Calculated properties

Within PET-OMAD-S (machine-learned potential), As_{Sb} in Sc₄CuC₂Sb (space group P6̄m2) (1 in 4) is found to have a substitution energy of -0.28 eV. Within r2SCAN+SOC, Ca_{Pt} in diplatinum silicide (Pt₂Si) (space group I4/mmm) (1 in 16) is found to have a substitution energy of 1.87 eV. Within hybrid DFT (HSE06), Mg_{In} in InFeB₂O₆ (space group R3̄) (1 in 7) (remark: not the ground state; doubtful: it includes the strain energy of another functional's geometry) is found to have a substitution energy of 0.31 eV. Within AM05, Au substituting for Pd (site 3 of 3) in Pt3Pd5 (space group R-3m) (1 in 20) (remark: doubtful: it includes the strain energy of another functional's geometry) is found to have a substitution energy of 0.06 eV. Within DFT-PBEsol, Mn_{Bi} in La₂BiSbTe₂ (space group P4̄m2) (1 in 4) (remark: doubtful) is found to have a substitution energy of 2.22 eV. Within PET-MAD-S 1.6 (machine-learned potential), Ca_{Sr} (3-fold site) in Sr₂ZnAsBi (space group P1̄) (1 in 12) is found to have a substitution energy of 0.20 eV. Mo_{V} in Sc₂VRh₅B₂ (space group P4/mbm) (1 in 4) was studied in hybrid DFT (HSE06) (remark: doubtful), where its substitution energy equals 1.82 eV. Sn_{Al} in Ag₄Zn₂Al (space group Cmmm) (1 in 4) was studied in DFT (LDA) (remark: doubtful: it includes the strain energy of another functional's geometry), where its substitution energy equals 0.69 eV. Ge_{Sb} (3-fold site) in BaSb₃ (space group C2/m) (1 in 24) was studied in DFT (r2SCAN), where its substitution energy equals 0.30 eV. Within r2SCAN+SOC, Sb substituting for P in TaRhP (space group Pnma) (1 in 8) (remark: doubtful: it includes the strain energy of another functional's geometry) is found to have a substitution energy of 2.35 eV. Within rev-vdW-DF2, Ti substituting for Sn in Pd6SnTe2 (space group Cm) (1 in 4) (remark: doubtful: it includes the strain energy of another functional's geometry) is found to have a substitution energy of -1.16 eV. Within DFT (r2SCAN), Tl_{In} (site 1 of 4) in In₄GaAlSb₆ (space group C2) (1 in 12) (remark: doubtful: the cells may differ in a second way, such as a distortion that only some of them made, so their differences needn't come from the stated change) is found to have a substitution energy of 0.29 eV. Within OFR2, Hf substituting for Ba (site 2 of 3) in Ba3LaTi4O12 (space group P4/mmm) (1 in 6) (remark: doubtful: it includes the strain energy of another functional's geometry) is found to have a substitution energy of 2.58 eV. Br_{Se} (site 1 of 3) in TaW₃S₂Se₆ (space group Pmm2) (1 in 12) was studied in PET-OMat-S (machine-learned potential) (remark: doubtful: it includes the strain energy of another functional's geometry), where its substitution energy equals 1.03 eV. Within r2SCAN+rVV10, Ti substituting for V (site 1 of 2) in CaZrV2O8 (space group I-4m2) (1 in 6) (remark: doubtful: it includes the strain energy of another functional's geometry) is found to have a substitution energy of 1.25 eV. Within DFT (r2SCAN), Hf_{Ta} in LiCu₂TaSe₄ (space group P4̄2m) (1 in 4) is found to have a substitution energy of -0.18 eV.